We ran r2SCAN+rVV10 on Sn on B's site beside O on N's site in free-standing monolayer h-BN (remark: the conduction band edge is a weakly bound state; such values missed their lab check) and found that its donor ionization energy (+1/0) is 5.71 eV and its (0/−1) CTL below the CBM is 0.64 eV.
We ran HISS on nitrogen substituting for oxygen in amorphous gallium zinc oxide with Ga:Zn = 1:2 (at an O position whose bonds measured 1.86 and 1.88 Å to Ga and 1.96 Å to Zn before the defect was introduced) (remark: a learned potential made the glass; not checked against measurements, and a related check on crystals missed; one site in one model) and found that its (+1/−1) CTL below the CBM is 1.82 eV and its (+1/−1) CTL above the VBM is 1.84 eV.
We ran HISS on a single Cl-for-O substitution in an amorphous InGaZnO4 model obtained by cooling at 270 K ps⁻¹ (site: O, original bond lengths: O–Zn 1.87 and 1.98 Å, O–In 2.08 and 2.22 Å) (remark: a learned potential made the glass; not checked against measurements; one site in one model; one of its charges may have a lower form; includes a lasting rearrangement of the glass) and found that its (+1/−1) CTL below the CBM is -0.39 eV.
We ran HSE06 on tin incorporated on the sulfur sublattice (Sn_S) in molybdenite (MoS2) in P63/mmc and found that its (0/−1) CTL below the CBM is 0.73 eV and its (−1/−2) CTL below the CBM is 0.33 eV.